{"compound": "hydrogen interstitial (H_i) in amorphous Sn-Zn oxide with Sn:Zn = 1:1", "system": "number of atoms: 155, sample index: 3", "method": "DD-PBE0", "remark": "a learned potential made the glass; not checked against measurements", "depth of the (+1/-1) level below the conduction band edge with each charge state at its most stable site and only the hydride counted at -1 [eV]": -0.76, "EC − ε(+1/-1) with each charge state at its lowest-energy site [eV]": 0.04}
{"compound": "ferroelectric LiNbO3", "space_group": "R3c, #161", "system": "substitutional B impurity at the O site", "method": "DD-RSH-CAM", "(2+/-) CTL below the CBM [eV]": 0.93, "(-/3-) CTL below the CBM [eV]": 0.62}
{"compound": "Cl on O's site in amorphous Ga-Zn oxide (Ga:Zn = 5:1)", "system": "mean over sites", "method": "HISS", "remark": "a learned potential made the glass; not checked against measurements", "(+/-) CTL below the CBM [eV]": 0.31}
{"compound": "hydrogen interstitial (H_i) in amorphous In-W oxide with In:W = 14:1", "system": "number of atoms: 156, sample index: 5", "method": "DD-PBE0", "remark": "a learned potential made the glass; not checked against measurements", "depth of the (+1/-1) level below the conduction band edge with each charge state at its most stable site and only the hydride counted at -1 [eV]": -1.00, "EC − ε(+1/-1) with each charge state at its lowest-energy site [eV]": -0.59}
{"compound": "H at an interstitial site in a-SnO2", "system": "number of atoms: 156, sample index: 5", "method": "HSE06 (relaxed in HSE06)", "remark": "a learned potential made the glass; not checked against measurements; the RPA puts such levels lower in energy", "depth of the (+1/-1) level below the conduction band edge with each charge state at its most stable site and only the hydride counted at -1 [eV]": -1.27, "EC − ε(+1/-1) with each charge state at its lowest-energy site [eV]": -0.63}
{"compound": "Ag on N's site in free-standing monolayer h-BN", "method": "rev-vdW-DF2", "remark": "the electrons may not be bound; the conduction band edge is a weakly bound state; such values missed their lab check", "(0/-) CTL below the CBM [eV]": 0.08}
{"compound": "interstitial H in amorphous In-Hf oxide (In:Hf = 5:1)", "system": "155-atom sample no. 6", "method": "HISS", "remark": "a learned potential made the glass; not checked against measurements", "depth of the (+1/-1) level below the conduction band edge with each charge state at its most stable site and only the hydride counted at -1 [eV]": -0.79, "EC − ε(+1/-1) with each charge state at its lowest-energy site [eV]": -0.51}
{"compound": "oxygen interstitial (O_i) in amorphous In-Zn oxide with In:Zn = 1:3", "system": "site hosting a peroxo group at defect charge 0, one O having Zn neighbors at 1.98 and 2.00 Å, its partner Zn at 1.99 Å and In at 2.14 Å", "method": "HISS", "remark": "a learned potential made the glass; not checked against measurements, and a related check on crystals missed; one site in one model; includes a lasting rearrangement of the glass", "(0/2-) CTL below the CBM [eV]": 0.90, "(0/2-) CTL above the VBM [eV]": 2.14}
{"compound": "O at an interstitial site in a-In2O3", "system": "site where the 0 charge state forms a peroxide anion, one O coordinated to three In at 2.17, 2.46 and 2.46 Å, the other to two In at 2.12 and 2.22 Å", "method": "HSE06 (relaxed in HSE06)", "remark": "a learned potential made the glass; not checked against measurements, and a related check on crystals missed; one site in one model; may include the glass's own relaxation", "(-/2-) CTL below the CBM [eV]": 1.01, "(-/2-) CTL above the VBM [eV]": 1.07}
{"compound": "O at an interstitial site in a-Ga2O3", "system": "site where it relaxes to a peroxide ion at charge 0, O bonded to Ga (1.93, 1.95 Å) and its partner O to Ga (1.93 Å)", "method": "HISS", "remark": "a learned potential made the glass; not checked against measurements, and a related check on crystals missed; one site in one model; includes a lasting rearrangement of the glass", "(0/2-) CTL below the CBM [eV]": 2.06, "(0/2-) CTL above the VBM [eV]": 2.67}
{"compound": "self-trapped holes (a peroxide at charge +2) in amorphous In-Zn oxide (In:Zn = 5:1)", "system": "arithmetic mean over sites at the VB maximum", "method": "HISS", "remark": "a learned potential made the glass; not checked against measurements, and a related check on crystals missed", "(2+/0) CTL below the CBM [eV]": 1.35, "(2+/0) CTL above the VBM [eV]": 1.45}
{"compound": "interstitial H in amorphous In-Sn-Zn oxide (In:Sn:Zn = 1:1:1)", "system": "mean over sites", "method": "DFT-r2SCAN", "remark": "a learned potential made the glass; not checked against measurements; the RPA puts such levels lower in energy; some of its traps are shallow in r2SCAN, and may ionise in a larger cell", "(+/-) CTL below the CBM [eV]": -1.08, "position of the +1/-1 charge-state transition below the conduction band bottom, once each charge state has taken any downhill hop [eV]": -1.12}
{"compound": "chlorine incorporated in place of oxygen in an amorphous In-Ga-O network (In-to-Ga ratio of 1 to 5)", "system": "O site, d(Ga–O) = 1.87, 1.91, 1.92 Å in the defect-free cell", "method": "DFT-r2SCAN", "remark": "a learned potential made the glass; not checked against measurements; one site in one model; one of its charges may have a lower form; includes a lasting rearrangement of the glass; in a larger cell the conduction band may take its electrons", "(+/-) CTL below the CBM [eV]": -1.26}
{"compound": "nitrogen incorporated in place of oxygen in an amorphous In-Zn-O network (In-to-Zn ratio of 1 to 2)", "system": "host O site with Zn/In/In/Zn neighbours originally at 1.94/2.17/2.17/2.32 Å", "method": "HISS", "remark": "a learned potential made the glass; not checked against measurements, and a related check on crystals missed; one site in one model; includes a lasting rearrangement of the glass", "(+/-) CTL below the CBM [eV]": 1.07, "(+/-) CTL above the VBM [eV]": 1.93}
{"compound": "O interstitial in amorphous In-Ga-Zn-O (In:Ga:Zn = 2:1:2)", "system": "at a site where it rests at charge 0 as a peroxide ion, with O bonded to Ga at 1.97 Å, In at 2.24 Å, and O bonded to Zn at 1.98 Å, Zn at 2.00 Å, Zn at 2.43 Å", "method": "DFT-HSE06", "remark": "a learned potential made the glass; not checked against measurements, and a related check on crystals missed; the RPA puts such levels lower in energy; one site in one model; a lower form exists; includes a lasting rearrangement of the glass", "(0/2-) CTL below the CBM [eV]": 0.82}
{"compound": "interstitial H in amorphous In-Sn oxide (In:Sn = 1:1)", "system": "mean over sites", "method": "HSE06 (relaxed in HSE06)", "remark": "a learned potential made the glass; not checked against measurements; the RPA puts such levels lower in energy", "E_CBM − ε(+1/-1) (hydride only for q = -1) [eV]": -1.46}